First-principles data

the aqueous TiF3-OTi(OH)3 + H3PO4 reaction (Ti–O cleavage, TiO2 cluster model) (pathway with the entering group first bound to the metal, at 1 M etchant with 3 more explicit waters) was studied in ωB97M-V/C-PCM//B3LYP-D4 (remark: this method missed its lab check; the change with temperature is unreliable; the metal has fewer neighbors than in many solids, so may react far more easily than its film; the metal may hold too few waters; ωB97M-V's barriers on metals are below measured ones; forms with a further bridge, which can be much lower, were left out), where its log10 of the Eyring rate constant per bond (s⁻¹) at 80 °C and 1 M etchant equals 6.4 and its log10 of the Eyring rate constant per bond (s⁻¹) at 160 °C and 1 M etchant equals 7.7.
W in place of one Si atom 4.5 Å below the Si-terminated CoSi2(111) surface was studied in rev-vdW-DF2 (remark: this method missed its lab check on pure metals; the thin clean slab is slightly more stable with its upper planes slid), where its reaction energy ΔE for host + W(s) → W-substituted host + Si(s) equals 0.85 eV and its E_seg (vs. equivalent site 6.1 Å deep, negative when this site is preferred) equals 0.02 eV.
Within HSE06+rVV10 on r²SCAN+rVV10 geometries, Pt/1H-MoSe2 monolayer with one upper-face Se monovacancy (one Pt atom, no substrate) (adatom arriving from the upper side, at its relaxed position, 80-atom periodic layer) is found to have an ε_HOMO relative to E_vac on the atom's side of -5.73 eV and a lowest unoccupied molecular orbital (LUMO) energy with respect to the vacuum on the atom's side of the sheet of -4.01 eV.
An In atom (bonded to 6 O at 2.05 to 2.39 Å) in amorphous In-Ga-Zn-O (In:Ga:Zn = 2:2:1) (pristine structure from quench run 3) was studied in HSE06 on r²SCAN geometries (remark: such values missed their lab check, which had only other elements; a learned potential made the glass), where its ¹¹⁵In C_Q equals 231 MHz.
An ordered monolayer of the phosphonic acid C8H19O3P (R-PO(OH)2 → RPO3H* + ½ H2, R = octyl) on clean Ir(111) (molecular coverage 3.93 nm⁻², 1 per periodic cell) was studied in rev-vdW-DF2 (remark: not checked against measurements), where its work function Φ of the uncoated substrate equals 5.78 eV.
Within one-shot HSE06 on r²SCAN+rVV10 orbitals and geometries, a free-standing (111) film of 5 cation layers cut from polar orthorhombic (Pca21) HfO2 (polar axis c, with 5 H2O taken up on each face per 45 Å² cell) (remark: not checked against measurements; includes the effect of the field from its faces' net charge) is found to have a surface excess energy per unit area relative to the parent crystal and gaseous H2O at 0 K, averaged over both sides of -0.245 J m⁻² and an excess energy over the bulk monoclinic (P21/c) polymorph and free H2O molecules at 0 K of 3.2 meV per cation.
Within transition-state theory on r²SCAN+rVV10, the etch step (*O)2SnF2 + HF(g) → (*O)SnF3···*OH (HF adding across the Sn-O back bond; once the site has reacted with 1 HF; Sn in place of the reacting Si atom; the site also has a dative bond to *OH) on (101) surface of α-cristobalite SiO2 with a single-silanol density of 4.9 nm⁻² (A_cell = 1.63 nm²) (remark: this method missed its lab check on barriers) is found to have a log10 of the rate constant in s⁻¹ for passage from the adsorbed state through the TS at 25 °C of 10.0, a log10 of the rate constant in s⁻¹ for passage from the adsorbed state through the TS at 250 °C of 11.1 and a log10 of the rate constant in s⁻¹ for passage from the adsorbed state through the TS at 600 °C of 11.7.
Within rev-vdW-DF2, 2L MoSe2 (parallel, AbA/AbA) (out-of-plane pressure of 8 GPa, stacking labeled bottom to top, anions in uppercase) (remark: not checked against measurements; sensitive to the choice of valence shells) is found to have a stacking energy (enthalpy) relative to AbA BcB of 357.45 meV per unit cell and an interlayer separation measured between the facing planes of atoms of 3.239 Å.
the gas-phase reaction GaH2(NEt2) → GaH2(NHEt) + C2H4 was studied in transition-state theory on CCSD(T)//ωB97M-V (remark: not checked against measurements), where its log10 of the high-pressure-limit rate constant in s⁻¹ at 200 °C equals -19.6, its log10 of the high-pressure-limit rate constant in s⁻¹ at 300 °C equals -13.8 and its log10 of the high-pressure-limit rate constant in s⁻¹ at 400 °C equals -9.6.
Within scalar-relativistic Hartree-Fock, the isolated neutral H–Ba diatomic system (energies in the center-of-mass system, collision at zero impact parameter, lowest state found) (remark: not checked against measurements) is found to have a distance of closest approach at 1 eV of 1.555 Å, a distance of closest approach at 3 eV of 1.400 Å, a distance of closest approach at 10 eV of 1.131 Å, a distance of closest approach at 30 eV of 0.862 Å, a distance of closest approach at 100 eV of 0.590 Å and a distance of closest approach at 300 eV of 0.3763 Å.
Within LAK on r²SCAN geometries, an O atom (bonded to 1 In and 3 Zn; 3.77 Å from the defect) at interstitial H (charge -1; as H on metal; nearest metals Zn at 1.6 Å, Zn at 1.9 Å, In at 2.9 Å, Zn at 3.0 Å and Zn at 3.0 Å) in amorphous In-Zn-O with In:Zn = 1:3 (remark: such values missed their lab check; a learned potential made the glass; usually not the lowest form at this charge) is found to have a ¹⁷O quadrupolar coupling constant C_Q of 1.98 MHz.
Within LAK ΔSCF on r²SCAN geometries, a random atom in amorphous Ga-Zn-O with Ga:Zn = 1:2 (non-defective) (remark: not checked against measurements; a learned potential made the glass) is found to have a Ga 2p core-level shift (CLS) averaged over 4 sites and referenced to the mean Ga binding energy in the defect-free film of -0.23 eV, a XPS binding-energy shift of Ga 2p from the gallium average in the defect-free film (lowest value among 4 sites) of -0.62 eV, a XPS binding-energy shift of Ga 2p from the gallium average in the defect-free film (highest value among 4 sites) of 0.15 eV, an intersite spread in the chemical shift of the Ga 2p photoelectron binding energy (1σ, 4 sites) of 0.33 eV, an O 1s core-level shift (CLS) averaged over 16 sites and referenced to the mean O binding energy in the defect-free film of 0.05 eV and a XPS binding-energy shift of O 1s from the oxygen average in the defect-free film (lowest value among 16 sites) of -0.79 eV.